DFT results

Task: estimate the ωB97X-D3(BJ) result for the gas-phase silylation ZrF4 + SiH2Cl2 → Zr(SiHCl2)F3 + HF.
Answer: activation entropy at 298 K and 1 bar (from separated reactants, singlet path) -149.5 J/(mol K) and zero-point contribution to the activation enthalpy (from separated reactants, singlet path) -0.9 kJ/mol

Task: estimate the PBEsol result for the band of the bend of OH bonded to Si (the higher in wavenumber of 2 such; one mode per cell) at the reacting site after the step O-HfI3* + NH3 → O-HfI2(NH2)* + HI (earlier: HfI4 binds at O-H and loses I as HI) on (101)-oriented alpha-cristobalite SiO$_{2}$ with 4.9 Q3 Si-OH surface sites per nm² (1.6 nm² cell) (remark: such values missed their lab check in r2SCAN+rVV10; another conformer than in r2SCAN+rVV10; the product may have lower forms).
Answer: harmonic wavenumber 1176 cm-1

Q: What does r2SCAN with HSE06 band edges give for Bi on Al's site in YAG (Y3Al5O12) in Ia-3d (on the 16a site with 6 O neighbours at a mean 1.92 Å) (remark: a charge may not be stable)?
A: The zero phonon line (electron capture at charge +1) is 3.78 eV, the relaxation energy (electron capture at charge +1) is 1.05 eV, the mean phonon energy (electron capture at charge +1) is 83 meV, the lower bound on the Huang Rhys factor (electron capture at charge +1) is 12.7, the classical barrier to nonradiative capture (electron capture at charge +1) is 1.79 eV and the emission width at 300 K (electron capture at charge +1) is 0.72 eV.

Task: estimate the LAK on r2SCAN geometries result for an O atom (bonded to 4 In; 3.31 Å from the defect) at an O vacancy holding two H (charge 0; as two H on metals; the missing O was bonded to 1 In and 2 Ga; nearest metals Ga at 2.0 Å, Ga at 2.2 Å, In at 2.7 Å, In at 3.4 Å and In at 3.6 Å) in amorphous In-Ga-Zn oxide (In:Ga:Zn = 3:1:1) (remark: such values missed their lab check; a learned potential made the glass).
Answer: quadrupole coupling C_Q of ¹⁷O 1.90 MHz

Q: What does HISS give for Ti on Si's site next to a vacancy of Si in 4H-SiC in P63mc (on the hexagonal site of Si and the quasi-cubic site of Si, net spin 2 μB at charge -2 and 1 μB at charge -3) (remark: such values missed their lab check)?
A: The emission width at 0 K (hole capture at charge -3) is 0.42 eV.

Task: estimate the r2SCAN with a full core hole result for an O atom (neighbours Zn at 1.95 Å (which has 4 O), Zn at 1.99 Å (4 O), Zn at 2.01 Å (4 O), Zn at 2.11 Å (4 O)) in a-In–Ga–Zn–O with cation ratio In:Ga:Zn = 1:3:6 (defect-free, quenched sample 6, 1 eV broadening, energy scale calibrated to ZnO's measured peak) (remark: such values missed their lab check; a learned potential made the glass).
Answer: peak energy of the O K-edge absorption (5th of 5 peaks) 546.6 eV

Q: What does r2SCAN give for an O atom (bonded to 1 In, 1 Ga and 1 Zn; 2.70 Å from the defect) at interstitial H (charge -1; as a hydroxyl; nearest metals Ga at 2.4 Å, Ga at 2.5 Å, In at 3.1 Å, Ga at 3.3 Å and Ga at 3.3 Å) in a-In–Ga–Zn–O with cation ratio In:Ga:Zn = 1:2:1 (remark: not checked against measurements; a learned potential made the glass; metals trap two of the electrons, and in HSE06 such forms are almost never as stable as charge +1; includes a lasting rearrangement of the glass; without the cell's charged background, about 0.2 eV higher per unit of positive charge; with the core hole its sign may differ)?
A: The initial-state O 1s binding-energy shift (relative to its element's mean in the defect-free film) is -0.42 eV and the initial-state O 1s binding-energy shift (relative to the same atom without the defect) is -0.02 eV.

Q: What does r2SCAN+rVV10 give for Au/Mo(110) (single adatom, 1.5% biaxial compression)?
A: The distance to the nearest Mo atom (at the easiest hop's saddle) is 2.63 Å, the height above the clean surface's outermost atom (at the easiest hop's saddle) is 2.22 Å, the Bader charge (at the easiest hop's saddle) is -0.52 e and the magnitude of its Hirshfeld spin moment (at the easiest hop's saddle) is 0.00 μB.